When a lead-for-aluminum substitution (site 2 of 3) in GaAlP₂ (P3m1) (1 in 9) is calculated with r2SCAN (remark: doubtful), the total magnetic moment per cell is 0.125 Bohr magnetons and the largest atomic spin magnetic moment is 0.014 Bohr magnetons.